Calculated properties

r2SCAN on r2SCAN+rVV10 geometries predicts that a surface Hf atom (bonded to 6 O, and to F of the adsorbate; 1.1 Å below the adsorbate-free surface's top heavy atom) beside intact adsorbed CF4 on clean m-HfO2(-111) (at a coverage of 0.76/nm²) has a ground-state Bader charge of Hf of 2.63 e and a q_Bader(Hf) with the core hole (hole charge included) of 2.77 e.